{"formula": "lanthanum titanium oxynitride (LaTiO2N)", "sg": "P1, no. 1", "xc": "r²SCAN", "hole effective mass at 18° from the a axis [m₀]": 0.44, "effective mass of holes at 18° to the ac-plane normal [m₀]": 0.55}
{"formula": "HfTa3Cr8", "sg": "P3m1, no. 156", "xc": "r²SCAN", "elastic stiffness C11 [GPa]": 373, "elastic stiffness C12 [GPa]": 183, "elastic stiffness C13 [GPa]": 176, "elastic stiffness C33 [GPa]": 382, "elastic stiffness C44 [GPa]": 61.0, "elastic stiffness C14 [GPa]": -0.4}
{"formula": "Ca6Te5", "sg": "C2/m", "xc": "r2SCAN+rVV10 shifted to the HSE06 gap", "long-wavelength limit of the optical refractive index n_∞": 2.79, "clamped-ion dielectric permittivity ε(∞)": 7.77, "n at 589 nm": 2.05, "optical birefringence (λ → ∞)": 0.027, "refractive-index anisotropy at 589 nm": 0.618, "photon energy at which the direct absorption coefficient reaches 1 μm⁻¹ [eV]": 1.01}
{"formula": "Ba4Mg3Ga2", "sg": "C2/m", "xc": "r²SCAN", "net magnetic moment μ [μ_B/atom]": 0.07}
{"formula": "Ti3Al5", "sg": "Cmmm", "xc": "r²SCAN", "average Bader volume of Ti [Å^3]": 12.7, "average Bader volume of Al [Å^3]": 17.8}
{"formula": "La3Mg2Pd3In", "sg": "Amm2, no. 38", "xc": "r²SCAN", "CIE 1976 lightness": 79, "colour parameter a*": 1, "CIELAB b*": 12, "C*": 12}
{"formula": "ZrNb2Mn3", "sg": "P4/mmm", "xc": "r²SCAN", "formation enthalpy [eV per atom]": 0.05}
{"formula": "Ca3CuZn3", "sg": "C2/m", "xc": "r²SCAN", "remark": "metallic, and in good metals electrons carry most of the heat", "K/G": 2.58, "longitudinal sound velocity [km s⁻¹]": 4.06, "transverse sound velocity [km s⁻¹]": 2.05, "average sound speed v_avg [km s⁻¹]": 2.30, "T_D [K]": 240, "κ_ph,min [W/mK]": 0.56}
{"formula": "yttrium selenate (Y2(SeO4)3)", "sg": "R-3c, no. 167", "xc": "r2SCAN shifted to the HSE06 gap", "long-wavelength limit of the optical refractive index n_∞": 1.57, "clamped-ion dielectric permittivity ε(∞)": 2.45, "n at 589 nm": 1.58, "optical birefringence (λ → ∞)": 0.000, "refractive-index anisotropy at 589 nm": 0.000, "Abbe value": 53}
{"formula": "Sr2Pd4AuSn3", "sg": "P-4m2, no. 115", "xc": "r²SCAN", "unscreened intraband plasma energy [eV]": 4.93, "minimum unscreened ħω_p over polarizations [eV]": 3.64, "first (lowest) plasmon energy [eV]": 11.41, "plasmonic FOM (−Re ε/Im ε) at 633 nm": 0.96, "percentage of solar radiation absorbed by an opaque slab [%]": 33, "fraction of daylight transmitted by a 10-nm-thick film [%]": 46}
{"formula": "EuBrCl", "sg": "Pnma, no. 62", "xc": "r2SCAN+rVV10", "net magnetic moment μ [μ_B/atom]": 2.33}
{"formula": "MgZnBr4", "sg": "C2/m", "xc": "HSE06", "calculated band-gap energy [eV]": 4.64}
{"formula": "Sc3Ge2", "sg": "R-3", "xc": "r²SCAN", "elastic stiffness C15 [GPa]": 6.0}
{"formula": "manganese borohydride (Mn(BH4)2)", "sg": "I41/acd, no. 142", "xc": "r2SCAN shifted to the HSE06 gap", "ordinary refractive index at 589 nm": 1.73, "refractive index n in the crystallographic c direction at λ = 589 nm": 1.76}
{"formula": "ZrSe2IBr", "sg": "P-1, no. 2", "xc": "r2SCAN+rVV10", "calculated SOC-corrected minimum direct gap [eV]": 1.43}
{"formula": "Fe3Pt4Cu2", "sg": "C2/m, no. 12", "xc": "r²SCAN", "remark": "metallic, and in good metals electrons carry most of the heat", "K/G": 2.78, "longitudinal sound velocity [km s⁻¹]": 4.58, "transverse sound velocity [km s⁻¹]": 2.26, "average sound speed v_avg [km s⁻¹]": 2.53, "T_D [K]": 316, "κ_ph,min [W/mK]": 0.89}